Simulation summary

transition-state theory on RPBE with PBEsol's prefactor run on single antimony adatom at an A-type step, with its square microfacet, on Hf(0001) (remark: the same calculation in r2SCAN+rVV10 missed its lab check on barriers; the slab's magnetism may be an artefact) finished: single-path rate of adatom descent at the step via the hopping mechanism at 25 °C = 0.42 s⁻¹, single-path rate of adatom descent at the step via the hopping mechanism at 100 °C = 140 s⁻¹, single-path rate of adatom descent at the step via the hopping mechanism at 250 °C = 100000 s⁻¹, single-path rate of adatom descent at the step via the hopping mechanism at 400 °C = 4e+06 s⁻¹
transition-state theory on PBEsol with r2SCAN+rVV10's prefactor run on a single Mn adatom at an A step (with a square microfacet) of Re(0001) (remark: the same calculation in r2SCAN+rVV10 missed its lab check on barriers; functionals disagree on its spin) finished: single-path rate of adatom descent at the step via the hopping mechanism at 25 °C = 170000 s⁻¹, single-path rate of adatom descent at the step via the hopping mechanism at 100 °C = 4.1e+06 s⁻¹, single-path rate of adatom descent at the step via the hopping mechanism at 250 °C = 1.5e+08 s⁻¹, single-path rate of adatom descent at the step via the hopping mechanism at 400 °C = 1.1e+09 s⁻¹
transition-state theory on RPBE with PBEsol's prefactor run on Ir/Ir(111), single adatom at a B-type step with alternating Ir and Co edge atoms (remark: the same calculation in r2SCAN+rVV10 missed its lab check on barriers; the adatom is metastable, as it's lower once it enters or rearranges the surface; the added element's arrangement is assumed) finished: single-path rate of adatom descent at the step via the hopping mechanism at 25 °C = 290 s⁻¹, single-path rate of adatom descent at the step via the hopping mechanism at 100 °C = 27000 s⁻¹, single-path rate of adatom descent at the step via the hopping mechanism at 250 °C = 4.8e+06 s⁻¹, single-path rate of adatom descent at the step via the hopping mechanism at 400 °C = 8.4e+07 s⁻¹
transition-state theory on RPBE with PBEsol's prefactor run on single palladium adatom at an A-type step, with its square microfacet, on Rh(111) (remark: the same calculation in r2SCAN+rVV10 missed its lab check on barriers) finished: single-path rate of adatom descent at the step via the hopping mechanism at 25 °C = 29000 s⁻¹, single-path rate of adatom descent at the step via the hopping mechanism at 100 °C = 1e+06 s⁻¹, single-path rate of adatom descent at the step via the hopping mechanism at 250 °C = 6.3e+07 s⁻¹, single-path rate of adatom descent at the step via the hopping mechanism at 400 °C = 6.1e+08 s⁻¹